Computed values

crystal & symmetry & case & theory & work function [eV] \\
\hline
PtPdTe$_{4}$ (001) surface & P2$_{1}$/c, #14 & 10.0-Å-thick slab & GGA-PBE & 4.01 \\